We ran r2SCAN meta-GGA on Ti3S4 [P63/m] and found that its width of the energy range where the principal components of Re ε differ in sign is 0.00 eV and its interband ε_2 averaged over 800–2500 nm is 26.
We ran r2SCAN meta-GGA on Sr4Ag3Al [Pmm2] and found that its width of the energy range where the principal components of Re ε differ in sign is 0.00 eV and its interband ε_2 averaged over 800–2500 nm is 31.
When Rh3Ir [Cmmm] is calculated with r2SCAN meta-GGA, the width of the energy range where the principal components of Re ε differ in sign is 0.00 eV and the interband ε_2 averaged over 800–2500 nm is 61.
When Mg2Al3Ge [R-3m] is calculated with r2SCAN meta-GGA, the width of the energy range where the principal components of Re ε differ in sign is 0.00 eV and the interband ε_2 averaged over 800–2500 nm is 71.
When Ni7SnP2 [I4/mmm] is calculated with r2SCAN meta-GGA, the width of the energy range where the principal components of Re ε differ in sign is 0.00 eV and the interband ε_2 averaged over 800–2500 nm is 39.
We ran r2SCAN meta-GGA on MgIn5 [P-6m2] and found that its width of the energy range where the principal components of Re ε differ in sign is 0.00 eV and its interband ε_2 averaged over 800–2500 nm is 87.
We ran r2SCAN meta-GGA on MgAg3ZnGa [P21/m] and found that its width of the energy range where the principal components of Re ε differ in sign is 0.00 eV and its interband ε_2 averaged over 800–2500 nm is 71.
We ran r2SCAN meta-GGA on Ir4Sn3Si [Pm] and found that its width of the energy range where the principal components of Re ε differ in sign is 0.00 eV and its interband ε_2 averaged over 800–2500 nm is 22.